{"compound": "baddeleyite-type HfO2", "system": "Y-on-Hf substitution adjacent to the H interstitial, charge -1, spin 1/2, about C1 symmetry, nucleus: O with 4 Hf at 2.12 to 2.29 Å, 2.13 Å from the atom with the most spin", "method": "r²SCAN on HSE06 geometries", "remark": "this charge is never the stable one", "quadrupolar coupling constant χ of oxygen-17 [MHz]": -0.35, "atomic spin population (Voronoi partitioning) [electrons]": 0.083}
{"compound": "alpha-Al2O3", "space_group": "R-3c, no. 167", "system": "C-on-O substitution adjacent to a F-on-O substitution, charge +1, spin 1, about C1 symmetry, nucleus: O with 4 Al at 1.86 to 2.09 Å, 2.56 Å from the atom with the most spin", "method": "r²SCAN on HSE06 geometries", "remark": "the ground state is unsure", "quadrupolar coupling constant χ of oxygen-17 [MHz]": 2.51, "atomic spin population (Voronoi partitioning) [electrons]": 0.072}